Calculations on Mn<sub>3</sub>GeO<sub>6</sub> in R3 with DFT-HSE06 (remark: the magnetic order is undecided) yield a largest atomic moment of 4.13 μB, a magnetisation of 0.00 T and a lead of parallel spins over the best other order of -50 meV per magnetic atom.

With r2SCAN+rVV10, we obtain for Ni(NH<sub>3</sub>)<sub>2</sub>C<sub>2</sub>O<sub>4</sub> in C2/m a largest atomic moment of 1.65 μB, a magnetisation of 0.00 T and a lead of parallel spins over the best other order of -16 meV per magnetic atom.

With r2SCAN+U, we obtain for Li<sub>9</sub>V<sub>5</sub>Si<sub>2</sub>O<sub>16</sub> in P-1 a largest atomic moment of 1.51 μB, a magnetisation of 0.00 T and a lead of parallel spins over the best other order of -47 meV per magnetic atom.

With DFT-r2SCAN, we obtain for Ba3CaRu2O9 in P63/mmc a largest atomic moment of 1.41 μB, a magnetisation of 0.00 T and a lead of parallel spins over the best other order of -80 meV per magnetic atom.

With DFT-r2SCAN, we obtain for corundum-type vanadium(III) oxide (remark: the magnetic order is undecided) a largest atomic moment of 1.37 μB and a magnetisation of 0.00 T. Measurements on it find an ordered moment of 1.2 μB (for V).

Calculations on lithium vanadium nitride (LiV<sub>2</sub>N<sub>3</sub>) in Cmcm with DFT-r2SCAN (remark: the magnetic order is undecided) yield a largest atomic moment of 0.41 μB, a magnetisation of 0.00 T, a size of the spin polarisation at Fermi level of 0.00 % and a lead of parallel spins over the best other order of -3 meV per magnetic atom.

Calculations on copper ruthenium oxide (Cu<sub>3</sub>Ru<sub>4</sub>O<sub>12</sub>) in Im-3 with DFT-r2SCAN yield a largest atomic moment of 1.13 μB, a magnetisation of 0.41 T, a size of the spin polarisation at Fermi level of 97 % and a lead of parallel spins over the best other order of 28 meV per magnetic atom.

With DFT-r2SCAN, we obtain for CoNi6Al in P4/mmm a largest atomic moment of 2.10 μB, a magnetisation of 0.72 T, a size of the spin polarisation at Fermi level of 63 % and a lead of parallel spins over the best other order of 17 meV per magnetic atom.